DFT results

| crystal | symmetry | theory | frequency of the strongest IR mode [cm^-1] | I_IR of the strongest band [km/mol] | total infrared intensity [km/mol] | frequency of the highest polar LO mode [cm^-1] |
|---|---|---|---|---|---|---|
| barium dodecahydro-closo-dodecaborate (BaB12H12) | P31c | r2SCAN | 2559 | 2033 | 4850 | 2594 |